Computed values

Compound	Space group	Method	Result
TiTaW2	F-43m	DFT-r2SCAN	elastic constant (C11) 339 GPa; elastic constant (C12) 178 GPa; elastic constant (C44) 77.6 GPa
Hf₂Bi	C2/m	DFT-r2SCAN	elastic constant (C44) 71.1 GPa; elastic constant (C55) 52.8 GPa; elastic constant (C66) 70.7 GPa; elastic constant (C15) -4.8 GPa; elastic constant (C25) -6.0 GPa; elastic constant (C35) 26.4 GPa